{"formula": "CoCu5Al4", "sg": "C2/m", "xc": "r2SCAN", "unit-cell parameter a [Å]": 11.87, "cell length b [Å]": 4.030, "c-axis lattice parameter [Å]": 6.808, "crystal density [g/cm^3]": 6.012, "mean distance to the closest neighbouring atom [Å]": 2.416, "angle β between the conventional lattice vectors a and c [degrees]": 124.7}
{"formula": "YGaI4", "sg": "C2/m, No. 12", "case": "neutral V_I (next to 2 Ga and 1 Y), 36-atom cell, μi = μi(pure element)", "xc": "LDA", "remark": "doubtful: it includes the strain energy of another functional's geometry", "formation energy E_f [eV]": 3.2}
{"formula": "Zn2GeSiAs4", "sg": "P1, No. 1", "xc": "PET-OMat-S (machine-learned potential)", "mean atomic volume [Å3/atom]": 23}
{"formula": "1T-PtS2", "sg": "P-3m1", "case": "Fe substituting for Pt, 5.56% Fe", "xc": "HSE06", "remark": "doubtful: a hybrid seldom loses a moment, so this one has probably kept a false state from its start", "theoretical widest band gap in the vicinity of the Fermi level [eV]": 0.678, "net spin magnetization integrated over the cell [Bohr magnetons]": 0.000, "largest on-site spin moment [Bohr magnetons]": 1.283, "experiment": "undoped PtS2 (P-3m1): band gap = 0.95 eV"}
{"formula": "Mn2IrCo2PtAl2", "sg": "P-4m2", "case": "Ni substituting for Co (site 1 of 2), 1 in 8", "xc": "PBEsol", "unit-cell parameter a [Å]": 4.154, "c-axis lattice parameter [Å]": 5.889, "mean distance between the dopant and its 8 nearest neighbours [Å]": 2.548, "per-atom volume change ΔV/V0 [%]": 0.387}
{"formula": "RbSrCl3", "sg": "Pnma", "case": "(001) surface, 3.8 Å film", "xc": "PBEsol", "theoretical Eg [eV]": 4.2}
{"formula": "Hf2CoAu(001) surface", "sg": "P2_1/m, No. 11", "case": "slab thickness = 12.2 Å", "xc": "r2SCAN", "surface energy [J/m2]": 1.7}
{"formula": "SrCaCuGe2Si", "sg": "Fmmm, No. 69", "case": "neutral Ca_Sr, 24-atom cell, μi = μi(pure element)", "xc": "r2SCAN+D3(BJ)", "formation energy E_f [eV]": 0.1}
{"formula": "V5Cr4(110) surface", "sg": "I4/mmm, No. 139", "case": "slab thickness = 18.4 Å", "xc": "PBEsol", "surface energy [J/m2]": 3.1}
{"formula": "Mg6Rh2Pt", "sg": "P-3m1, No. 164", "case": "Ni_Rh, substitution level 1/8", "xc": "PBEsol", "electronic DOS in a window of about ±0.4 eV centered on the Fermi energy [states/eV per atom]": 0.356}
{"formula": "ZrAgAl(10-10) surface", "sg": "P-62m, No. 189", "case": "slab thickness = 11.7 Å", "xc": "PBEsol", "theoretical Eg [eV]": 0.0}
{"formula": "Mg2Mo3O8", "sg": "P6_3mc, No. 186", "case": "substitutional vanadium on the molybdenum site, substitution level 1/6", "xc": "DSH", "remark": "doubtful: the cells may differ in a second way, such as a distortion that only some of them made, so their differences needn't come from the stated change", "theoretical widest band gap in the vicinity of the Fermi level [eV]": 1.427, "theoretical highest occupied to lowest unoccupied eigenvalue gap [eV]": 1.427}
{"formula": "Sc11Ti2Cu13O26", "sg": "P-1, No. 2", "case": "dopants close together", "xc": "r2SCAN+D3(BJ)-ATM", "theoretical widest band gap in the vicinity of the Fermi level [eV]": 1.528, "theoretical highest occupied to lowest unoccupied eigenvalue gap [eV]": 0.669}
{"formula": "SnSi5", "sg": "Cmc2_1, No. 36", "case": "neutral V_Si (site 3 of 5), supercell size: 36 atoms, chemical potential limit: Sn-rich", "xc": "OFR2", "remark": "doubtful: it includes the strain energy of another functional's geometry", "formation energy E_f [eV]": 3.2}
{"formula": "digallium pentatelluride", "sg": "Cmc2_1, No. 36", "case": "isolated sheet, 1 ML", "xc": "r2SCAN+D3(BJ)", "enthalpy of formation [eV atom⁻¹]": -0.2}
{"formula": "RbSe", "sg": "P-62m, No. 189", "xc": "PBEsol", "Voigt–Reuss–Hill shear modulus [GPa]": 7.53, "VRH-averaged elastic modulus E [GPa]": 19.36, "C11 [GPa]": 30.02, "C12 [GPa]": 15.67, "C13 [GPa]": 9.86, "C33 [GPa]": 15.56}
{"formula": "Ta4SnC2P(11-20) surface", "sg": "P-6m2, No. 187", "case": "slab thickness = 4.9 Å", "xc": "r2SCAN+SOC", "electronic DOS in a window of about ±0.2 eV centered on the Fermi energy [states/eV per atom]": 0.499}
{"formula": "AuCoF6", "sg": "P-1, No. 2", "xc": "GW (G0W0@HSE06)", "theoretical Eg [eV]": 5.1}
{"formula": "Ba2Pt3Cu", "sg": "R-3m, No. 166", "xc": "PBEsol", "theoretical Eg [eV]": 0.0}
{"formula": "Au3InSbBi(010) surface", "sg": "P2_1/m, No. 11", "case": "slab thickness = 8.2 Å", "xc": "HSE06", "theoretical Eg [eV]": 0.0}
{"formula": "MoGeO2", "sg": "R-3m, No. 166", "xc": "PET-MAD-S 1.6 (machine-learned potential)", "mean atomic volume [Å3/atom]": 12}
{"formula": "Ca2IrPd3Ga4", "sg": "C222, No. 21", "case": "Sn_Ga (site 1 of 3), substitution level 1/12", "xc": "r2SCAN", "unit-cell parameter a [Å]": 6.012, "cell length b [Å]": 6.025, "c-axis lattice parameter [Å]": 10.39, "mean distance between the dopant and its 4 nearest neighbours [Å]": 2.649, "per-atom volume change ΔV/V0 [%]": 1.356}
{"formula": "TiMn2Ga3", "sg": "Cmmm, No. 65", "xc": "PBEsol", "unit-cell parameter a [Å]": 3.820, "cell length b [Å]": 11.36, "c-axis lattice parameter [Å]": 3.784, "crystal density [g/cm^3]": 7.421, "mean distance to the closest neighbouring atom [Å]": 2.644, "shortest interatomic distance [Å]": 2.622}
{"formula": "PtPd6Au2", "sg": "C2/m", "case": "neutral Au vacancy, 36-atom cell, from the pure elements", "xc": "mBEEF", "remark": "doubtful: it includes the strain energy of another functional's geometry", "formation energy E_f [eV]": 1.3}